We ran r2SCAN+U on LiVF3 [R3c, no. 161] (temperature: 300) and found that its four-phonon scattering fraction for heat-carrying modes at 300 K from the Boltzmann transport equation with r2SCAN+U is 24.6 % and its r2SCAN+U BTE phonon MFP at 50% thermal conductivity accumulation at 300 K is 11.4 nm.
We ran r2SCAN+U on 3R-CuGaO2 and found that its four-phonon scattering fraction for heat-carrying modes at 300 K from the Boltzmann transport equation with r2SCAN+U is 14.3 %.
We ran r2SCAN+U on TiVO3 [R-3, no. 148] (temperature: 300) and found that its four-phonon scattering fraction for heat-carrying modes at 300 K from the Boltzmann transport equation with r2SCAN+U is 3.1 % and its r2SCAN+U BTE phonon MFP at 50% thermal conductivity accumulation at 300 K is 61.5 nm.
We ran r2SCAN+U on Ga2Al2Sb2O9 [Pbam, no. 55] and found that its four-phonon scattering fraction for heat-carrying modes at 300 K from the Boltzmann transport equation with r2SCAN+U is 3.5 %.